Simulation summary

At the r2SCAN+rVV10 level, TlSb2Cl7 (space group P-1) shows a theoretical minimum direct band gap of 3.66 eV and a theoretical band gap including spin-orbit coupling of 3.45 eV.
At the r2SCAN level, monoclinic SnP2O7 (tin(IV) pyrophosphate) (space group P21/c) shows a theoretical minimum direct band gap of 5.10 eV and a theoretical band gap including spin-orbit coupling of 5.06 eV.
According to HSE06, trigonal TlOs(PO4)2 (space group P-3) has a theoretical minimum direct band gap of 2.33 eV.
At the HSE06 level, orthorhombic NiPt2F11 (space group Ibam) shows a theoretical minimum direct band gap of 0.20 eV.
At the HSE06 level, rhombohedral Ba4Ir3NbO12 (space group R-3m) shows a theoretical minimum direct band gap of 1.63 eV, a theoretical band gap including spin-orbit coupling of 1.12 eV and a theoretical SOC-corrected minimum direct gap of 1.34 eV.
At the HSE06 level, rhombohedral PuZn3As3 (space group R-3) shows a theoretical minimum direct band gap of 1.06 eV.
According to HSE06, Cs3UI2Cl6 (space group C2/m) has a theoretical minimum direct band gap of 1.71 eV.
According to r2SCAN, type-V clathrate Si (space group P63/mmc) has a theoretical minimum direct band gap of 1.50 eV. When Si (Fd-3m) is measured, the smallest direct gap is 3.4 eV (300 K).
According to HSE06, tetragonal Li2CaEuF8 (space group I-4) has a theoretical minimum direct band gap of 0.52 eV.
At the HSE06 level, rhombohedral BaSrNI (space group R-3m) shows a theoretical minimum direct band gap of 2.36 eV, a theoretical band gap including spin-orbit coupling of 2.35 eV and a theoretical SOC-corrected minimum direct gap of 2.35 eV.
At the HSE06 level, CsNiPdF5 (space group Imma) shows a theoretical minimum direct band gap of 2.98 eV.
According to HSE06, tetragonal Sr2BiNbO6 (space group P4mm) has a theoretical minimum direct band gap of 3.39 eV, a theoretical band gap including spin-orbit coupling of 2.47 eV and a theoretical SOC-corrected minimum direct gap of 2.55 eV.
At the r2SCAN+rVV10 level, CsLaBeSe3 (space group Cmcm) shows a theoretical minimum direct band gap of 2.74 eV.
According to r2SCAN+rVV10, monoclinic K2SiO2(OH)2·5H2O (space group P21) has a theoretical minimum direct band gap of 5.41 eV.
At the HSE06 level, monoclinic K2Er2PaS6 (space group C2/m) (remark: 4f levels left out) shows a theoretical minimum direct band gap of 1.98 eV.
At the HSE06 level, orthorhombic TbSeBr (space group Pmmn) (remark: 4f levels left out) shows a theoretical minimum direct band gap of 3.18 eV.